Computed values

Cl4MnNa2 (Pbam, No. 55) / DFT (PBE) / maximum spin magnetic moment on a single atom 4.618 Bohr magnetons